Computed values

- amorphous SiO$_{2}$ with 4.1 OH/nm², reaction O-H* + Ru(EtCp)2 → O-Ru(EtCp)* + EtCpH (Ru(EtCp)2 = bis(ethylcyclopentadienyl)ruthenium) at a full inhibitor layer of (diethylamino)trimethylsilane (bound by SiMe3(NEt2) + H* → SiC3H9* + C4H11N; 2.8 per nm²), less one molecule per cell,, 10 Pa gas pressure, 1.45 nm² cell: transition-state theory on r²SCAN+rVV10 (remark: not checked against measurements; one patch of a glass that a learned potential made; the slab has a lower form; with estimated vibrations) log10 of the net rate per site in s⁻¹ at 150 °C, for this reaction in the absence of competing ones -22.5, log10 of the net rate per site in s⁻¹ at 250 °C, for this reaction in the absence of competing ones -18.8, log10 of the net rate per site in s⁻¹ at 350 °C, for this reaction in the absence of competing ones -16.2